DFT results

hexagonal ordered LuNiGe0.5Si0.5 [P-6m2]; PBEsol; density: 9.654 g/cm³; mean distance to the nearest neighbour: 2.539 Å; lattice constant a: 4.092 Å; lattice constant c: 6.739 Å; mean distance from the Lu site to its 12 nearest neighbours: 2.902 Å
rhombohedral ordered Mg0.8Zn0.2Se [R3m]; PBEsol (remark: without LO-TO splitting); top optical phonon: 328 cm-1